The etch step *Al + *NH2 + HBr(g) → *Al-Br + NH3(g) (HBr turning NH2 into NH3; once the site has reacted with 1 HBr) on AlN(10-10) with all top-layer Al and N atoms singly terminated by OH and H, respectively (0.93 nm² surface cell) was studied in r2SCAN+rVV10 (remark: the surface is metastable, as it has a lower form), where its calculated initial thin-slab band gap including surface states equals 4.57 eV and its calculated thin-slab band gap including surface states after the reaction step and removal of any gaseous product equals 4.39 eV.
The etch step (*O)SiF2(CH3) + HF(g) → *OH + SiF3(CH3)(g) (HF breaking the last Si-O back bond) on α-cristobalite SiO2(101) surface with 4.9 single silanols/nm² (1.63 nm² surface cell) was studied in HSE06-D3(BJ)//r2SCAN+rVV10, where its E_LUMO − E_vac of the slab (after the step, any gaseous product desorbed) equals -1.44 eV.
Within r2SCAN molecular dynamics, the recoil ejection of In from the surface of bare bixbyite In2O3(111) (kick along the outward normal to the In atom, which has 5 In-O bonds to the surface and lies 0.87 Å below the highest atom, 1.78 nm² cell at 0 K, one trajectory after a recoil of 15.89 eV) is found to have an indium height increase Δh at 90.52 fs of 3.54 Å, an indium height increase Δh at 108.52 fs of 4.04 Å, an indium height increase Δh at 126.52 fs of 4.51 Å, an indium height increase Δh at 147.52 fs of 5.02 Å and an indium height increase Δh at 168.52 fs of 5.51 Å.
Within RPBE//r2SCAN+rVV10, the etch step CHF3(g) → CHF (on 4 Nb) + 2 F (each on 3 Nb) (CHF3 breaking its C-F bond) on clean (110) surface of niobium (1.23 nm² surface cell) (remark: not checked against measurements) is found to have a ΔE‡ relative to the adsorbed state of 0.86 eV, an E_TS − E_separated reactants of 1.05 eV, a reverse activation barrier, E_a,rev of 4.84 eV and an overall activation barrier (maximum energy increase from any state to a subsequent one) of 1.05 eV.
Within r2SCAN + T-matrix and Boltzmann transport, substitutional tungsten on the carbon site (W_C) in 4H-SiC (4H, hexagonal C site, q=+3, 1 unpaired e⁻, W in a vacancy–interstitial-like position, free-carrier scattering neglected, orientation average) (remark: this method missed its lab check on dopants that give free carriers; the defect's scattering is probably a little low; leaves out scattering by the defect's spin or reorientation; rough, as it's largely extrapolated to long waves) is found to have a κ_ph (T = 300 K, n_def = 1 × 10²¹ cm⁻³) of 25.8 W/(m K).
The oxygen self-interstitial (O_i) in ordered Hf0.5Zr0.5O2 (Pc, No. 7) (spin state with total moment 1 μB for defect charge -1 and 0 μB for defect charge -2) was studied in DD-r2SCAN (remark: one charge is never the lowest (negative U)), where its offset ΔQ of the potential energy curve minima for charge states -1 and -2 equals 3.34 amu^½ Å and its maximum atomic displacement between charge states -1 and -2 equals 0.30 Å.
gaseous [CuF]2 (name: copper monofluoride dimer) was studied in binary-encounter-Bethe (BEB) theory on G0W0 levels//ωB97X-D3(BJ) (remark: not checked against measurements), where its Maxwellian electron-impact ionization rate coefficient at T_e = 2 eV equals 2.2e-16 m³/s, its Maxwellian electron-impact ionization rate coefficient at T_e = 3 eV equals 1.8e-15 m³/s, its Maxwellian electron-impact ionization rate coefficient at T_e = 5 eV equals 1.1e-14 m³/s and its Maxwellian electron-impact ionization rate coefficient at T_e = 10 eV equals 6e-14 m³/s.
Within HISS, interstitial O near the GeO2/Ge(001) interface (distance 0.6 Å into a-GeO2 from interface 1, bonding: 2 Ge (charge 0), 2 Ge (charge -2), E_F = VBM of Ge, referenced to O2 molecules) (remark: one site in one model; not checked against measurements) is found to have a formation energy of the defect with charge q = -2 of 0.22 eV.
2H-MoSe2 (P63/mmc) with a substitutional P_Se density of 3.2×10²⁰ cm⁻³ (1% of the Se sublattice) (layered bulk, ordered array of neutral dopants, undoped r2SCAN+rVV10 cell) was studied in r2SCAN+rVV10 (remark: not checked against measurements), where its ⟨Δa/a⟩ expected on full cell relaxation equals -0.100 %, its (c − c₀)/c₀ expected on cell optimisation equals -0.407 %, its linear strain transverse to c on releasing the cell constraint equals 0.053 %, its doping-induced linear strain coefficient β (ε = βN) equals -3.10 Å^3 and its calculated bandgap shift caused solely by the dopants' lattice strain equals -0.021 eV.
The band of the O-H stretch of OH bonded to three La (3 modes per cell) at the reacting site before the step O-H* + HfCl4 → O-HfCl3* + HCl on hydroxylated h-La2O3(0001) slab carrying 10.0 OH groups per nm² (cell area 1.2 nm²) was studied in r2SCAN+rVV10 (remark: such values missed their lab check in r2SCAN+rVV10; one of several forms of this termination), where its harmonic wavenumber of the lowest mode in the band equals 3804 cm-1 and its ω_harm (highest mode of the band) equals 3816 cm-1.
Within r2SCAN ΔSCF on r2SCAN+rVV10 geometries, a Cl atom (bonded to Mo, and to Hf of the surface; accepting an H bond from O) of intact adsorbed MoO2Cl2 on hydroxylated m-HfO2(001) at a bridging OH coverage of 7.6 nm⁻² (0.95 nm⁻² coverage) (remark: its lab check passed, but had no case like this) is found to have an E_B(Cl 2p3/2) (adsorbate-free surface E_vac = 0, calibrated to one experimental line) of 203.51 eV.
Within HSE06 on r2SCAN+rVV10 geometries, the polar Pca2₁ phase of Hf0.5Zr0.5O2 with 12.5 cat.% La and compensating vacancies on 3.12% of O sites (epitaxial constraint: polar phase (001), biaxial strain +2%, orientation of lowest energy for this phase, 1 SQS, Hf14Zr14La4O62) (remark: not checked against measurements; the best-oriented polar phase is strongly distorted) is found to have a calculated E_gap (counting any defect levels) of 5.30 eV.